First-principles data

β-Ga₂O₃, N in an interstitial position, neutral, 1 unpaired electron
functional: DFT (PBEsol)
dNN(N–O): 1.33 Å
N–O stretching force constant for the nearest O atom: 39.4 eV/Å²
dNN(N–Ga): 1.88 Å
N–Ga stretching force constant for the nearest Ga atom: 14.0 eV/Å²
N–Ga distance to the 2nd nearest Ga atom: 1.93 Å
N–Ga stretching force constant for the 2nd nearest Ga atom: 11.1 eV/Å²